Simulation summary

Formula  System  Functional  Remark  Nuclear quadrupole coupling constant C_Q of ¹⁷O [MHz]
amorphous phase of InGaZnO₄ (3 K/ps quench)  O atom (bonded to 1 In, 1 Ga and 1 Zn; 3.89 Å from the defect) at an O vacancy holding one H (charge +1; as H on metal; the missing O was bonded to 1 In, 1 Ga and 2 Zn; nearest metals Zn at 1.8 Å, In at 2.2 Å, Zn at 2.3 Å, Zn at 3.0 Å and Ga at 3.1 Å)  LAK on r²SCAN geometries  such values missed their lab check; a learned potential made the glass  4.64